First-principles data

HSE06 run on O vacancy with added H near the amorphous SiO2/amorphous InGaZnO4 interface, d_int = 1.3 Å (in a-InGaZnO4, from interface #1) (remark: one site in one model; a lower structure may be missing; the passivant doesn't stay bonded at the defect; includes a wider rearrangement of the stack; not checked against measurements) finished: energy released on binding a free H atom, with the defect in charge state +2 both before and after = 2.22 eV, binding energy with respect to atomic H (positive = exothermic binding) at EF = EV of amorphous InGaZnO4 = 5.61 eV, energy required to remove the H atom to a free atom, with the Fermi level at midgap of amorphous InGaZnO4 = 4.30 eV, binding energy of H relative to a free H atom (positive if bound), Fermi level at the CBM of amorphous InGaZnO4 = 2.99 eV
HSE06 run on O vacancy with added H near the amorphous HfO2/amorphous InGa3Zn2O8 interface, d_int = 0.7 Å (in a-InGa3Zn2O8, from interface #1) (remark: one site in one model; a nearby site is lower; a lower state of another sort isn't counted; a lower structure may be missing; the passivant doesn't stay bonded at the defect; its depth differs with its charge; not checked against measurements) finished: binding energy with respect to atomic H (positive = exothermic binding) at EF = EV of amorphous InGa3Zn2O8 = 5.92 eV, energy required to remove the H atom to a free atom, with the Fermi level at midgap of amorphous InGa3Zn2O8 = 4.49 eV, binding energy of H relative to a free H atom (positive if bound), Fermi level at the CBM of amorphous InGa3Zn2O8 = 3.06 eV
r2SCAN run on complex of H with a Si dangling bond (three Si neighbors) in the vicinity of the Si(001)/HfO2 interface, 0.7 Å deep in Si, interface 2, bottom Si(001)/HfO2 interface (remark: one site in one model; a lower structure may be missing; the same calculation in HSE06 missed its lab check) finished: energy released on binding a free H atom, with the defect in charge state 0 both before and after = 3.44 eV, binding energy referenced to a single H atom in vacuum (p-type limit with EF at the Si VBM, positive for exothermic binding) = 3.29 eV, dissociation energy to release a free H atom with the Fermi level at midgap of Si (positive if bound) = 2.91 eV, H binding energy with respect to the isolated atom, Fermi energy at the conduction-band edge of Si (positive if binding is favourable) = 2.53 eV
HSE06 run on O vacancy with added H near the amorphous Al2O3/amorphous InGaZnO4 interface, d_int = 1.6 Å (in a-InGaZnO4, from interface #2) (remark: one site in one model; includes a wider rearrangement of the stack; not checked against measurements) finished: energy released on binding a free H atom, with the defect in charge state +1 both before and after = 3.18 eV
r2SCAN run on O vacancy with added H near the interface of SiO2 on 4H-SiC(11-20), d_int = 0.6 Å (in a-SiO2, from interface #1) (remark: one site in one model; the passivant doesn't stay bonded at the defect; not checked against measurements) finished: energy released on binding a free H atom, with the defect in charge state +1 both before and after = 3.35 eV, energy released on binding a free H atom, with the defect in charge state 0 both before and after = 2.17 eV, binding energy of H relative to the gas-phase atom (Fermi energy at the valence-band maximum of 4H-SiC, positive if favourable) = 3.26 eV, E_bind(H) (isolated-atom reference, exothermic positive, EF at midgap of 4H-SiC) = 2.17 eV, BE w.r.t. free H atom (positive = bound, EF at 4H-SiC CB edge) = 3.47 eV
HSE06 run on Hf_Ga-H complex near the a-Al2O3/a-InGa3Zn2O8 interface, d_int = 2.2 Å (in a-InGa3Zn2O8, from interface #1) (remark: one site in one model; not checked against measurements) finished: binding energy with respect to atomic H (positive = exothermic binding) at EF = EV of amorphous InGa3Zn2O8 = 5.46 eV, energy required to remove the H atom to a free atom, with the Fermi level at midgap of amorphous InGa3Zn2O8 = 4.03 eV, binding energy of H relative to a free H atom (positive if bound), Fermi level at the CBM of amorphous InGa3Zn2O8 = 2.60 eV
r2SCAN run on In vacancy with added H near the amorphous HfO2/amorphous In3GaZn2O8 interface, d_int = 3.2 Å (in a-In3GaZn2O8, from interface #1) (remark: one site in one model; includes a wider rearrangement of the stack; a broken-symmetry spin state; not checked against measurements) finished: energy released on binding a free H atom, with the defect in charge state +2 both before and after = 4.70 eV